{"compound": "NdCu4Ag", "space_group": "No. 216", "method": "r²SCAN", "neodymium 5d occupation number per atom": 2.8, "mean energy of the filled neodymium 5d states measured from the Fermi level [eV]": -2.61, "copper 3d occupation number per atom": 9.7, "mean energy of the filled copper 3d states measured from the Fermi level [eV]": -3.01, "silver 4d occupation number per atom": 9.8, "mean energy of the filled silver 4d states measured from the Fermi level [eV]": -5.02}
{"compound": "Sc3Ge2S", "space_group": "Immm", "method": "r²SCAN", "sulfur 3p occupation number per atom": 4.8, "mean energy of the filled sulfur 3p states measured from the Fermi level [eV]": -4.40}
{"compound": "Ca2Te2O7", "space_group": "Cm", "method": "r²SCAN", "tellurium 5s occupation number per atom": 1.0, "centre of gravity of the occupied Te 5s states with respect to the top of the valence band [eV]": -8.56, "tellurium 5p occupation number per atom": 1.6, "centre of gravity of the occupied Te 5p states with respect to the top of the valence band [eV]": -4.46, "oxygen 2p occupation number per atom": 5.1, "centre of gravity of the occupied O 2p states with respect to the top of the valence band [eV]": -2.29}
{"compound": "MnRhPtGa", "space_group": "I-4m2", "method": "r²SCAN", "manganese 3d occupation number per atom": 5.5, "mean energy of the filled manganese 3d states measured from the Fermi level [eV]": -3.29, "rhodium 4d occupation number per atom": 8.5, "mean energy of the filled rhodium 4d states measured from the Fermi level [eV]": -2.70, "platinum 5d occupation number per atom": 9.0, "mean energy of the filled platinum 5d states measured from the Fermi level [eV]": -4.06}
{"compound": "RbPuO4", "space_group": "P21/c", "method": "r2SCAN+U", "rubidium 4p occupation number per atom": 6.0, "centre of gravity of the occupied Rb 4p states with respect to the top of the valence band [eV]": -8.54, "plutonium 6d occupation number per atom": 1.6, "centre of gravity of the occupied Pu 6d states with respect to the top of the valence band [eV]": -3.17, "plutonium 5f occupation number per atom": 4.8, "centre of gravity of the occupied Pu 5f states with respect to the top of the valence band [eV]": -1.65}
{"compound": "LiLaW2O8", "space_group": "P-1", "method": "r²SCAN", "oxygen 2p occupation number per atom": 4.8, "centre of gravity of the occupied O 2p states with respect to the top of the valence band [eV]": -1.97}
{"compound": "Ca4Ge5Si2", "space_group": "No. 10", "method": "r²SCAN", "germanium 4s occupation number per atom": 1.6, "mean energy of the filled germanium 4s states measured from the Fermi level [eV]": -8.46, "germanium 4p occupation number per atom": 3.2, "mean energy of the filled germanium 4p states measured from the Fermi level [eV]": -2.96, "silicon 3p occupation number per atom": 3.3, "mean energy of the filled silicon 3p states measured from the Fermi level [eV]": -3.81}
{"compound": "Y4HfP5", "space_group": "No. 139", "method": "r²SCAN", "yttrium 4d occupation number per atom": 2.0, "hafnium 5d occupation number per atom": 2.8, "phosphorus 3p occupation number per atom": 4.0, "mean energy of the filled phosphorus 3p states measured from the Fermi level [eV]": -3.02}
{"compound": "ScRhP", "space_group": "No. 62", "method": "r²SCAN", "scandium 3d occupation number per atom": 1.9, "mean energy of the filled scandium 3d states measured from the Fermi level [eV]": -2.55, "rhodium 4d occupation number per atom": 8.4, "mean energy of the filled rhodium 4d states measured from the Fermi level [eV]": -3.19, "phosphorus 3p occupation number per atom": 3.8, "mean energy of the filled phosphorus 3p states measured from the Fermi level [eV]": -4.59}
{"compound": "Rb3SbSe4", "space_group": "Pnma", "method": "r2SCAN+rVV10", "rubidium 4p occupation number per atom": 6.0, "centre of gravity of the occupied Rb 4p states with respect to the top of the valence band [eV]": -10.27, "antimony 5s occupation number per atom": 1.4, "centre of gravity of the occupied Sb 5s states with respect to the top of the valence band [eV]": -9.92, "antimony 5p occupation number per atom": 2.6, "selenium 4p occupation number per atom": 4.8}
{"compound": "LiYCdBr6", "space_group": "No. 163", "method": "r2SCAN+rVV10", "yttrium 4d occupation number per atom": 1.7, "cadmium 4d occupation number per atom": 10, "centre of gravity of the occupied Cd 4d states with respect to the top of the valence band [eV]": -7.11, "bromine 4p occupation number per atom": 5.5, "centre of gravity of the occupied Br 4p states with respect to the top of the valence band [eV]": -1.42}
{"compound": "Cs2GeW3O12", "space_group": "No. 5", "method": "r²SCAN", "cesium 5p occupation number per atom": 6.0, "centre of gravity of the occupied Cs 5p states with respect to the top of the valence band [eV]": -6.06, "germanium 4s occupation number per atom": 0.5, "centre of gravity of the occupied Ge 4s states with respect to the top of the valence band [eV]": -7.68, "germanium 4p occupation number per atom": 0.9, "centre of gravity of the occupied Ge 4p states with respect to the top of the valence band [eV]": -4.70}
{"compound": "YCu2Al2", "space_group": "No. 139", "method": "r²SCAN", "yttrium 4d occupation number per atom": 2.1, "mean energy of the filled yttrium 4d states measured from the Fermi level [eV]": -2.12, "copper 3d occupation number per atom": 9.7, "mean energy of the filled copper 3d states measured from the Fermi level [eV]": -3.51, "aluminum 3p occupation number per atom": 2.5, "mean energy of the filled aluminum 3p states measured from the Fermi level [eV]": -3.10}
{"compound": "Hf3PdAu2Al3", "space_group": "P-62m", "method": "r²SCAN", "hafnium 5d occupation number per atom": 3.0, "mean energy of the filled hafnium 5d states measured from the Fermi level [eV]": -2.50, "palladium 4d occupation number per atom": 9.2, "mean energy of the filled palladium 4d states measured from the Fermi level [eV]": -4.42, "gold 5d occupation number per atom": 9.4, "mean energy of the filled gold 5d states measured from the Fermi level [eV]": -5.92}
{"compound": "Ru3IrO8", "space_group": "No. 71", "method": "r²SCAN", "ruthenium 4d occupation number per atom": 6.0, "mean energy of the filled ruthenium 4d states measured from the Fermi level [eV]": -3.17, "iridium 5d occupation number per atom": 6.6, "mean energy of the filled iridium 5d states measured from the Fermi level [eV]": -3.74, "oxygen 2p occupation number per atom": 4.8, "mean energy of the filled oxygen 2p states measured from the Fermi level [eV]": -5.07}
{"compound": "AgZn6Ga", "space_group": "No. 148", "method": "r²SCAN", "silver 4d occupation number per atom": 9.8, "mean energy of the filled silver 4d states measured from the Fermi level [eV]": -5.71, "zinc 3d occupation number per atom": 10, "mean energy of the filled zinc 3d states measured from the Fermi level [eV]": -8.09, "gallium 4s occupation number per atom": 1.7, "mean energy of the filled gallium 4s states measured from the Fermi level [eV]": -6.89}